PBEsol on HSE06 geometries gives silicon-site gallium adjacent to silicon-site gallium in zinc-blende SiGe (F-43m, No. 216) (an ordered alloy, charge -1, spin 1/2, about C2v symmetry, nucleus: Si with 4 Ge at 2.40 Å, 9.92 Å from the atom with the most spin, mean of 2 alike) (remark: the cell is far too small for this state) a spin density integrated over the atom's Voronoi cell of 0.011 electrons. rev-vdW-DF2 gives the reaction Ir(cod)(Cp)* + O* → Ir(Cp)* + cyclo[CH(O)CH2CH2CHCHCH2CH2CH]* on Ir(100) (cod: 1,5-cyclooctadiene) (remark: this method puts whole depositions too far uphill) a reaction energy at infinite separation of the adsorbed species of -2.79 eV. CCSD(T)//ωB97X-D3(BJ) predicts that the gas-phase dissociative electron attachment e⁻ + TiCl3(NMe2) → TiCl2(NMe2) + Cl⁻ (remark: not checked against measurements; some of this molecule's thresholds have a large triples correction) has a 0 K thermochemical limit for the reaction of 0.75 eV. DFT-HSE06 gives germanium-site aluminum in α-quartz germania (P3121, No. 152) (charge state 0, total spin 1/2, approximate point group C1) (remark: HSE06, which gave the structure, may spread the hole too far) an integrated spin density summed over all Al sites of -0.01 electrons, an integrated spin density summed over all Ge sites of -0.01 electrons and an integrated spin density summed over all O sites of 1.02 electrons. DFT-r2SCAN predicts that an oxygen vacancy near the a-Al2O3/β-Ga2O3(-201) interface (layer: amorphous Al2O3, distance from interface 1: 3.7 Å, bonded atoms: 3 Al) (remark: one site in one model; a lower structure may be missing; the same calculation in HSE06 missed its lab check) has an effective electron correlation energy, U_eff, of the defect in charge state +1 of -0.10 eV. RPBE gives ruthenium (Ru) (Fm-3m, No. 225) (under uniaxial tension along [221], all other stress components relaxed) (remark: the same calculation in r2SCAN missed its lab check; in r2SCAN an instability sets in before the peak) an ideal tensile strength (ITS, first local maximum in true stress) of 38.2 GPa. LAK on r²SCAN geometries predicts that a Ga atom (bonded to 4 O; 3.61 Å from the defect) at an O vacancy holding one H (charge -1; as H on metal; the missing O was bonded to 3 Ga; nearest metals Ga at 1.6 Å, Ga at 2.1 Å, Ga at 2.2 Å, Zn at 3.2 Å and Ga at 3.6 Å) in amorphous gallium-zinc oxide (5:1 Ga:Zn) (remark: such values missed their lab check; a learned potential made the glass; metals trap two of the electrons) has a ⁷¹Ga quadrupole coupling C_Q (eQV_zz/h) of -26.2 MHz. PBEsol (partly with r²SCAN force constants) + T-matrix and Boltzmann transport gives tin-site copper in cassiterite (tin dioxide) (defect charge -1, spin moment 2 μB, concentration 1·10²⁰ cm⁻³, neglecting scattering by free electrons and holes) (remark: the same calculation in r2SCAN missed its lab check on dopants that give free carriers; the defect's scattering is probably a little low; leaves out scattering by the defect's spin or reorientation) an average phonon-defect scattering rate at 1.5 THz of 0.73 ns⁻¹, an average phonon-defect scattering rate at 2 THz of 2.5 ns⁻¹, an average phonon-defect scattering rate at 3 THz of 39 ns⁻¹, an average phonon-defect scattering rate at 4 THz of 51 ns⁻¹, an average phonon-defect scattering rate at 6 THz of 57 ns⁻¹ and an average phonon-defect scattering rate at 8 THz of 27 ns⁻¹. DFT-PBEsol gives the band of the symmetric Si-C stretch of CH3 bonded to Si (mixed with the symmetric Si-O stretch of O bonded to two Si; one mode per cell) at the reacting site after the step O-H* + SiMe3(NMe2) → O-SiMe3* + HNMe2 on OH-terminated Si(111) (one OH per surface Si atom) (slab model with a cell area of 1.2 nm²) (remark: an idealized termination; the product may have lower forms) an average length of the stretching bonds of 1.869 Å. HISS predicts that gallium-site beryllium adjacent to a vacancy on the arsenic sublattice in ZB gallium arsenide (total magnetic moment 0 μB for q = +2 and 1 μB for q = +1) (remark: one charge is never the lowest (negative U); such values missed their lab check) has a Franck–Condon energy EFC in final charge state +2, from the ground-state geometry of initial charge state +1 of 0.48 eV, a S (q = +2, from the q = +1 geometry) of 35, an effective phonon energy at charge +2, +2/+1 configuration coordinate of 13 meV, a Franck–Condon energy EFC in final charge state +1, from the ground-state geometry of initial charge state +2 of 0.34 eV, a S (q = +1, from the q = +2 geometry) of 27 and an effective phonon energy at charge +1, +2/+1 configuration coordinate of 12 meV. binary-encounter-Bethe (BEB) theory on G0W0 levels//ωB97X-D3(BJ) gives gaseous GeCl3(OEt) (name: trichloro(ethoxy)germane) (remark: not checked against measurements) a Maxwellian electron-impact ionization rate coefficient at Te = 2 eV of 2.6e-16 m³/s, a Maxwellian electron-impact ionization rate coefficient at Te = 3 eV of 2.8e-15 m³/s, a Maxwellian electron-impact ionization rate coefficient at Te = 5 eV of 2.2e-14 m³/s and a Maxwellian electron-impact ionization rate coefficient at Te = 10 eV of 1.3e-13 m³/s. HSE06 on r²SCAN geometries gives an O atom (bonded to 2 In and 2 Zn; 3.07 Å from the defect) at an O vacancy holding two H (charge 0; as two H on metals; the missing O was bonded to 1 In, 1 Ga and 2 Zn; nearest metals Ga at 1.8 Å, Zn at 2.1 Å, In at 2.4 Å, Zn at 2.6 Å and Ga at 3.3 Å) in amorphous In-Ga-Zn oxide (In:Ga:Zn = 1:1:4) (remark: such values missed their lab check; a learned potential made the glass; the sign means little, as η is near 1) a ¹⁷O QCC (C_Q) of 2.50 MHz. HSE06 ΔSCF on r²SCAN+rVV10 geometries gives a surface Al atom (bonded to 3 O, and to Cl of the adsorbate; 0.5 Å above the adsorbate-free surface's top heavy atom; one of 2 alike) beside reacted SiCl2 (split into Si (on O) and 2 × Cl (on Al)) on pristine α-Al2O3(0001) (adsorbed at an areal density of 0.73/nm²) (remark: its lab check passed, but had no case like this; other products may be lower) an Al 2p3/2 BE shift from the substrate signal of -0.29 eV. DFT-PBEsol predicts that polar orthorhombic (Pca21) ZrO2 with Sc on 12.5% of the cation sites and W on 6.25% of the cation sites (stress-free, one quasi-random Zr26Sc4W2O64 cell, uniform polarization reversal through the tetragonal structure) (remark: the same calculation in r2SCAN+rVV10 missed its lab check; real films switch at far lower fields) has a forward-switching intrinsic Ec, from the steepest gradient of the energy–polarization path of 8.8 MV/cm and an Ec (intrinsic, max. path slope, backward) of 7.5 MV/cm. harmonic transition-state theory on RPBE//rev-vdW-DF2 predicts that the dissociation Al(C2H5)2(acac)* → Al(C2H5)2* + acac* on the Al/Ru-terminated RuAl(110) surface (acac: acetylacetonate) has a log10 of the reverse reaction rate per site in s⁻¹ at unit coverages and 300 °C of 10.4 and a reactive sticking coefficient at 300 °C (log10) of -14.0. ωB97M-V/C-PCM//B3LYP-D4 gives the aqueous-phase oxidation of SiF3-SnH3 (a cluster representing SiGeSn) at the Si-Sn bond by the HO2⁻ ion (with 3 extra water molecules treated explicitly, 1 mol L⁻¹ etchant, oxidation via a multistep mechanism) (remark: this method missed its lab check) a Gibbs energy of the seventh transition state relative to the separated reactants (Sn-O forms, Si-Sn breaks, O-O breaks and 3 H transfers, 25 °C) of -36.2 kJ/mol. RPBE//rev-vdW-DF2 gives the reaction Si2Cl6* → 2 SiCl3* on Ni-terminated δ-Ni2Si(100) (axes b < a < c) precovered with 1.9 CH2CHCH2 per nm² (periodic surface cell of 1.05 square nanometres) (remark: the barrier may be too high, as the path starts above the reactants' lowest state; the layer rearranges into a higher form than its reference, and a lower one may exist; the clean surface's value is doubtful; it binds differently on the clean surface) a change in transition-state energy from the clean surface, with both energies relative to the gas of 2.02 eV. DFT-HSE06 predicts that a substitutional cobalt atom in carbon (C) (Fd-3m, No. 227) (charge 0, spin 1/2, about C2v symmetry, nucleus: C with 4 C at 1.54 to 1.55 Å, 2.99 Å from the atom with the most spin, mean of 4 alike) has an isotropic ¹³C hyperfine coupling constant of 4.75 MHz, a ¹³C anisotropic hyperfine parameter b (A∥ = a + 2b) of 0.82 MHz, a spin density integrated over the atom's Voronoi cell of 0.004 electrons, a local s-channel spin population (PAW-sphere projection) of 0.001 electrons and a p-orbital spin population in the atom's PAW sphere of 0.002 electrons. DFT-r2SCAN predicts that Sn interface diffusion at the Cu(111) ∥ TaN(0001) CSL interface (WC-type TaN, N termination) (commensurate 4:3 interface supercell, rotated 30°, TaN strained -0.6%/-0.6%) (remark: this method missed its lab check; an idealized interface) has a segregation energy referenced to the solute's lowest-energy site in bulk Cu (negative values favor segregation) of 0.07 eV. HSE06 on r²SCAN geometries gives Sb-doped ZnTe (F-43m, 6.25% of Te sites substituted, 1.1×10²¹ cm⁻³) (non-SOC calculation, ordered array of charge-neutral dopants, undoped r2SCAN+rVV10 cell parameters) (remark: not checked against measurements) a ΔE on doping of the lowest split VBM level of -0.592 eV, a weight of the lowest split VBM level in the spectral function of 12 %, a shift caused by doping in the second lowest of the levels split from the top of the valence band of 0.253 eV and a spectral weight of the second-lowest sublevel of the split valence band edge of 87 %. r²SCAN+rVV10 gives a 2-atom Mg cluster on TiN(111) capped by 1 ML NH occupying the N sites of the following layer (prior to any reaction with the substrate) (remark: this method missed its lab check; an idealized termination) an energy of the non-flat (heaped or upright) geometry referenced to the flat-lying geometry of 1.11 eV. DFT-r2SCAN gives iodine trapped by the tantalum vacancy in tantalum nitride (TaN) (P-6m2, No. 187) (I coordinated by 6 N and 8 Ta, vacancy formation energy included, I referenced to I2 gas and removed Ta to elemental Ta) (remark: not checked against measurements) a solution energy E_sol excluding zero-point energy of 9.29 eV and a dissolution energy including zero-point vibrational energy of 9.31 eV. DFT-r2SCAN predicts that a Zn atom (bonded to 4 O; 2.76 Å from the defect) at an O vacancy holding two H (charge +2; as one H on metal and a hydroxyl; the missing O was bonded to 1 In, 1 Ga and 1 Zn; nearest metals Ga at 2.1 Å, Zn at 2.2 Å, In at 2.7 Å, Ga at 2.8 Å and Zn at 3.1 Å) in In-Ga-Zn oxide (amorphous, 1:4:1 metal atomic ratio) (remark: such values missed their lab check; a learned potential made the glass) has a ⁶⁷Zn quadrupolar coupling constant C_Q of 30.8 MHz and an EFG asymmetry parameter η of 0.68. r²SCAN+rVV10//rev-vdW-DF2 gives the reaction SiF4* → SiF3* + F* on Si-terminated IrSi(011) (axes b < a < c) precovered with 15.3 Si per nm² (1.57 nm² cell) (remark: the same calculation in rev-vdW-DF2 missed its lab check on clean surfaces' barriers; the surface itself rearranges; the layer is metastable; DFT didn't follow the whole path) an ETS − EIS, with the adsorbed reactant as initial state of 0.70 eV, a reverse barrier referenced to the products adsorbed separately of 2.00 eV and an apparent activation energy relative to the gas-phase reactant of 0.41 eV. HSE06 ΔSCF on r²SCAN+rVV10 geometries gives a surface O atom (bonded to Si, and to Sb of the adsorbate; 0.4 Å below the adsorbate-free surface's top heavy atom) beside the adsorbed product of the step O-Sb(OEt)2* + Se(SiMe3)2 → O-Sb(OEt)(Se(SiMe3))* + SiMe3(OEt) (earlier: Sb(OEt)3 binds at O-H and loses OEt as EtOH) on OH-terminated α-cristobalite SiO2(101) bearing 4.9 single Si–OH groups per square nanometer (adsorbed at an areal density of 0.61/nm²) (remark: its lab check passed, but had no case like this; the product may have lower forms; less sure, as electrons probably drifted into a level that the hole pulls down) an O 1s core-level binding energy (CLBE, from the surface's pre-adsorption vacuum level, aligned to one measured peak) of 536.76 eV and an O 1s BE shift from the substrate signal of -1.20 eV. DFT-r2SCAN gives an ordinary Hf-O bond near the o-phase Hf0.5Zr0.5O2(100)/a-Al2O3 interface (0.0 Å into the amorphous Al2O3 from interface 1, total charge 0, reaction: among the atoms of Hf-O + H2O, a step that breaks Al-O, Al-O, Al-O and O-H and forms Zr-O, Hf-O, Al-O, Al-O, Al-O and O-H) (remark: one path at one site in one model; not checked against measurements) an energy of the initial state with respect to the neutral site plus free H2O of -0.25 eV and an EFS relative to neutral site + H2O(g) of -0.17 eV. r²SCAN+rVV10 on rescaled r²SCAN geometries predicts that F migration by the interstitial mechanism in Os (P63/mmc) (remark: not checked against measurements; reaching this path from the most stable site may cost more) has a migration energy for three-dimensional diffusion excluding zero-point energy of 1.46 eV and an energy barrier to diffusion in 3D with zero-point vibrational energy from r2SCAN of 1.43 eV. HSE06 on r²SCAN geometries predicts that an O atom (bonded to 1 In, 1 Ga and 2 Zn; 3.32 Å from the defect) at an O vacancy holding one H (charge +1; as H on metal; the missing O was bonded to 2 Ga and 1 Zn; nearest metals Ga at 1.8 Å, Ga at 1.9 Å, Zn at 2.2 Å, Ga at 2.9 Å and Zn at 3.4 Å) in In-Ga-Zn oxide (amorphous, 1:3:2 metal atomic ratio) (remark: such values missed their lab check; a learned potential made the glass) has a ¹⁷O QCC (C_Q) of 3.73 MHz. rev-vdW-DF2 gives a single Re adatom on β-Si3N4(10-10) with 4.5 NH2 and 4.5 NH per nm² (prior to any reaction with the substrate) (remark: the same calculation in r2SCAN+rVV10 missed its lab check) a binding energy relative to the free atom (positive = bound) of 0.58 eV. DFT-r2SCAN predicts that Si replacing C at an edge-type threading dislocation with an a-type Burgers vector in silicon carbide (SiC) (P63mc, No. 186) (4H form, slip vector 1/3⟨11-20⟩ on (1-100), line sense along [0001], best core structure found by energy, defect repeat distance along the line 10.1 Å) (remark: this method missed its lab check in Si; the clean core has a lower form, which was corrected for; may not be converged with the cell's size; a better reconstructed core would probably bind less) has a binding energy to the dislocation (positive = attractive) at a Fermi level 0.69 eV above the VBM of 5.84 eV and a binding energy to the dislocation (positive = attractive) at a Fermi level 1.38 eV above the VBM of 5.67 eV. G0W0@ωB97X-D3(BJ)//ωB97X-D3(BJ) predicts that gaseous InMe(NHMe) (name: methyl(methylamido)indium) (remark: not checked against measurements) has an ionisation energy of occupied level 1, counted from the highest, degenerate levels grouped of 7.4 eV, an ionisation energy of occupied level 2, counted from the highest, degenerate levels grouped of 8.3 eV, an ionisation energy of occupied level 3, counted from the highest, degenerate levels grouped of 9.8 eV, an ionisation energy of occupied level 4, counted from the highest, degenerate levels grouped of 10.4 eV, an ionisation energy of occupied level 5, counted from the highest, degenerate levels grouped of 12.4 eV and an ionisation energy of occupied level 6, counted from the highest, degenerate levels grouped of 12.8 eV. PW6B95-D3(BJ)//ωB97X-D3(BJ) predicts that the reaction of Ni(tmeda)Cl2 with Cl in the gas phase to form Ni(CH3N(CH3)CH2CHN(CH3)CH3)Cl2 + HCl (tmeda: tetramethylethylenediamine) (remark: the same calculation in ωB97M-V missed its lab check on transition metals' reaction enthalpies; spin-contaminated) has an enthalpy of reaction at 298 K of -79.6 kJ mol⁻¹.